Calculated properties

r2SCAN meta-GGA gives Ca2Pd3AgAl4 (P-4m2, no. 115) a σ_abs/V for a small spherical nanoparticle in water at λ = 400–700 nm of 34 μm²/μm³ and a σ_abs/V for a small spherical nanoparticle in water at λ = 700–1350 nm of 2.8 μm²/μm³.
r2SCAN meta-GGA predicts that Ti5MoFe4 (P4/mmm) has a σ_abs/V for a small spherical nanoparticle in water at λ = 400–700 nm of 7.8 μm²/μm³ and a σ_abs/V for a small spherical nanoparticle in water at λ = 700–1350 nm of 3.4 μm²/μm³.
r2SCAN meta-GGA predicts that Ca2TaPt3Ge4 (P-4m2) has a σ_abs/V for a small spherical nanoparticle in water at λ = 400–700 nm of 20 μm²/μm³ and a σ_abs/V for a small spherical nanoparticle in water at λ = 700–1350 nm of 6.0 μm²/μm³.
r2SCAN meta-GGA predicts that Hf3NiRhAuAl3 (P-6) has a σ_abs/V for a small spherical nanoparticle in water at λ = 400–700 nm of 13 μm²/μm³ and a σ_abs/V for a small spherical nanoparticle in water at λ = 700–1350 nm of 3.8 μm²/μm³.
r2SCAN meta-GGA gives Mg4Ag2Zn3 (P-3m1) a σ_abs/V for a small spherical nanoparticle in water at λ = 400–700 nm of 6.8 μm²/μm³ and a σ_abs/V for a small spherical nanoparticle in water at λ = 700–1350 nm of 2.6 μm²/μm³.
r2SCAN meta-GGA predicts that Sr2Au5Zn5 (Pmmm, no. 47) has a σ_abs/V for a small spherical nanoparticle in water at λ = 400–700 nm of 28 μm²/μm³ and a σ_abs/V for a small spherical nanoparticle in water at λ = 700–1350 nm of 3.2 μm²/μm³.
r2SCAN meta-GGA gives La3Rh8Pd (R-3m, no. 166) a σ_abs/V for a small spherical nanoparticle in water at λ = 400–700 nm of 13 μm²/μm³ and a σ_abs/V for a small spherical nanoparticle in water at λ = 700–1350 nm of 3.3 μm²/μm³.
r2SCAN meta-GGA gives Sc4PdAg (F-43m) a σ_abs/V for a small spherical nanoparticle in water at λ = 400–700 nm of 19 μm²/μm³ and a σ_abs/V for a small spherical nanoparticle in water at λ = 700–1350 nm of 5.2 μm²/μm³.
r2SCAN meta-GGA predicts that MgPd2In (P4/mmm) has a σ_abs/V for a small spherical nanoparticle in water at λ = 400–700 nm of 37 μm²/μm³ and a σ_abs/V for a small spherical nanoparticle in water at λ = 700–1350 nm of 2.4 μm²/μm³.
r2SCAN meta-GGA gives La3MgCo (C2/m, no. 12) a σ_abs/V for a small spherical nanoparticle in water at λ = 400–700 nm of 17 μm²/μm³ and a σ_abs/V for a small spherical nanoparticle in water at λ = 700–1350 nm of 5.0 μm²/μm³.
r2SCAN meta-GGA gives SrIn5Al (P4/mmm, no. 123) a σ_abs/V for a small spherical nanoparticle in water at λ = 400–700 nm of 13 μm²/μm³ and a σ_abs/V for a small spherical nanoparticle in water at λ = 700–1350 nm of 2.4 μm²/μm³.
r2SCAN meta-GGA predicts that Sc4Pd2Cu3 (C2/m) has a σ_abs/V for a small spherical nanoparticle in water at λ = 400–700 nm of 22 μm²/μm³ and a σ_abs/V for a small spherical nanoparticle in water at λ = 700–1350 nm of 7.2 μm²/μm³.
r2SCAN meta-GGA gives WIr2 (Cmcm) a σ_abs/V for a small spherical nanoparticle in water at λ = 400–700 nm of 8.0 μm²/μm³ and a σ_abs/V for a small spherical nanoparticle in water at λ = 700–1350 nm of 3.1 μm²/μm³.
r2SCAN meta-GGA predicts that Zr2ZnP (P21/m) has a σ_abs/V for a small spherical nanoparticle in water at λ = 400–700 nm of 14 μm²/μm³ and a σ_abs/V for a small spherical nanoparticle in water at λ = 700–1350 nm of 6.0 μm²/μm³.
r2SCAN meta-GGA gives La3Pd2Si3 (Cmcm) a σ_abs/V for a small spherical nanoparticle in water at λ = 400–700 nm of 16 μm²/μm³ and a σ_abs/V for a small spherical nanoparticle in water at λ = 700–1350 nm of 6.8 μm²/μm³.
r2SCAN meta-GGA gives ZrRh6In5 (Cmmm, no. 65) a σ_abs/V for a small spherical nanoparticle in water at λ = 400–700 nm of 14 μm²/μm³ and a σ_abs/V for a small spherical nanoparticle in water at λ = 700–1350 nm of 5.4 μm²/μm³.
r2SCAN meta-GGA predicts that TiMn (Pm-3m, no. 221) has a σ_abs/V for a small spherical nanoparticle in water at λ = 400–700 nm of 11 μm²/μm³ and a σ_abs/V for a small spherical nanoparticle in water at λ = 700–1350 nm of 7.1 μm²/μm³.
r2SCAN meta-GGA predicts that Sc8P3NS3 (R-3m, no. 166) has a σ_abs/V for a small spherical nanoparticle in water at λ = 400–700 nm of 16 μm²/μm³ and a σ_abs/V for a small spherical nanoparticle in water at λ = 700–1350 nm of 14 μm²/μm³.
r2SCAN meta-GGA gives CaPt3Al5 (Cmcm, no. 63) a σ_abs/V for a small spherical nanoparticle in water at λ = 400–700 nm of 27 μm²/μm³ and a σ_abs/V for a small spherical nanoparticle in water at λ = 700–1350 nm of 4.0 μm²/μm³.
r2SCAN meta-GGA predicts that NiCuIn3 (Imma, no. 74) has a σ_abs/V for a small spherical nanoparticle in water at λ = 400–700 nm of 14 μm²/μm³ and a σ_abs/V for a small spherical nanoparticle in water at λ = 700–1350 nm of 4.2 μm²/μm³.
r2SCAN meta-GGA predicts that niobium indium carbide MAX phase (P6_3/mmc, no. 194) has a σ_abs/V for a small spherical nanoparticle in water at λ = 400–700 nm of 10 μm²/μm³ and a σ_abs/V for a small spherical nanoparticle in water at λ = 700–1350 nm of 6.1 μm²/μm³.
r2SCAN meta-GGA predicts that LaYMgAg (F-43m, no. 216) has a σ_abs/V for a small spherical nanoparticle in water at λ = 400–700 nm of 23 μm²/μm³ and a σ_abs/V for a small spherical nanoparticle in water at λ = 700–1350 nm of 7.0 μm²/μm³.
r2SCAN meta-GGA gives La2Ir3AuGa4 (P-4m2, no. 115) a σ_abs/V for a small spherical nanoparticle in water at λ = 400–700 nm of 17 μm²/μm³ and a σ_abs/V for a small spherical nanoparticle in water at λ = 700–1350 nm of 5.6 μm²/μm³.
r2SCAN meta-GGA gives Mn3Ir (P4/mmm, no. 123) a σ_abs/V for a small spherical nanoparticle in water at λ = 400–700 nm of 11 μm²/μm³ and a σ_abs/V for a small spherical nanoparticle in water at λ = 700–1350 nm of 4.6 μm²/μm³.
r2SCAN meta-GGA predicts that Au6GaSi (P-1, no. 2) has a σ_abs/V for a small spherical nanoparticle in water at λ = 400–700 nm of 15 μm²/μm³ and a σ_abs/V for a small spherical nanoparticle in water at λ = 700–1350 nm of 2.5 μm²/μm³.
r2SCAN meta-GGA predicts that Mg5Ag3 (I4/mmm) has a σ_abs/V for a small spherical nanoparticle in water at λ = 400–700 nm of 10 μm²/μm³ and a σ_abs/V for a small spherical nanoparticle in water at λ = 700–1350 nm of 4.0 μm²/μm³.
r2SCAN meta-GGA gives CaZnSn (P63/mmc) a σ_abs/V for a small spherical nanoparticle in water at λ = 400–700 nm of 18 μm²/μm³ and a σ_abs/V for a small spherical nanoparticle in water at λ = 700–1350 nm of 2.1 μm²/μm³.
r2SCAN meta-GGA predicts that Y2ScAlC (P4/mmm, no. 123) has a σ_abs/V for a small spherical nanoparticle in water at λ = 400–700 nm of 13 μm²/μm³ and a σ_abs/V for a small spherical nanoparticle in water at λ = 700–1350 nm of 4.6 μm²/μm³.
r2SCAN meta-GGA predicts that FePt2Be (P4/mmm, no. 123) has a σ_abs/V for a small spherical nanoparticle in water at λ = 400–700 nm of 14 μm²/μm³ and a σ_abs/V for a small spherical nanoparticle in water at λ = 700–1350 nm of 5.7 μm²/μm³.
r2SCAN meta-GGA predicts that La12ScAl3 (P4/mmm, no. 123) has a σ_abs/V for a small spherical nanoparticle in water at λ = 400–700 nm of 14 μm²/μm³ and a σ_abs/V for a small spherical nanoparticle in water at λ = 700–1350 nm of 3.4 μm²/μm³.
r2SCAN meta-GGA gives Ca3Pd2P4 (C2/m) a σ_abs/V for a small spherical nanoparticle in water at λ = 400–700 nm of 13 μm²/μm³ and a σ_abs/V for a small spherical nanoparticle in water at λ = 700–1350 nm of 6.8 μm²/μm³.
r2SCAN+rVV10 predicts that NiInZrTe3 (P2_1/m, no. 11) has a σ_abs/V for a small spherical nanoparticle in water at λ = 400–700 nm of 13 μm²/μm³ and a σ_abs/V for a small spherical nanoparticle in water at λ = 700–1350 nm of 4.8 μm²/μm³.